## PdV4 (Fmmm, orthorhombic), at p = 4 GPa
SevenNet-l3i5 (machine-learned potential) results
volume: 13.6 Å³ per atom

## monoclinic ferrocene (C10H10Fe), at p = 1 GPa
HSE06+D3(BJ) results
lowest optical phonon at the zone centre (negative if imaginary): 50.54 cm⁻¹

## Mg4CdS3Te2 (Imm2, orthorhombic)
DFT-PBEsol results
lattice constant a: 4.276 Å
lattice constant b: 4.282 Å
lattice constant c: 29.17 Å
density: 3.489 g/cm³
mean distance to the nearest neighbour: 2.539 Å

## ZnRu4Mo3 (R-3m, rhombohedral)
DFT-PBEsol results
remark: without LO-TO splitting
top optical phonon: 257 cm⁻¹

## Sc8AsP3Te4 (R-3m, rhombohedral)
MS0 results
density of states within about 0.4 eV of the Fermi level: 0.405 states/eV per atom

## AlBAs2 (Cm)
DFT-r2SCAN results
lattice constant a: 12.88 Å
lattice constant b: 7.473 Å
lattice constant c: 6.408 Å
density: 4.272 g/cm³
mean distance to the nearest neighbour: 2.196 Å
β of the conventional cell: 108.9 °

## IrNb3 (Pm-3n, cubic), +2.4% (111) biaxial strain
DFT (LDA) results
density of states within about 0.2 eV of the Fermi level: 0.717 states/eV per atom

## SnCl2 (Pnma, orthorhombic), at the lattice parameters of SnBr2
DFT-HSE06 results
calculated band gap: 3.67 eV
measured: unstrained SnCl2 (Pnma): band gap 3.9 eV

## Ni12SnSi3 (P4/mmm)
BEEF-vdW results
calculated band gap: 0.00 eV

## CrZrSe4 (P2/m, monoclinic)
r2SCAN+rVV10 results
net moment: 0.39 μB per atom

## K2CP2 (C2/m, monoclinic)
DFT-HSE06 results
calculated smallest direct gap: 2.481 eV
hole mass (harmonic mean over directions): 1.505 m_e

## Al4GaBP6 (P3m1, trigonal)
DFT-r2SCAN results
bulk modulus: 95 GPa